{"compound": "Mg-Hf-Ir-Al compound MgHfIrAl", "space_group": "F-43m", "method": "LDA", "volume per atom [Å3/atom]": 15.7}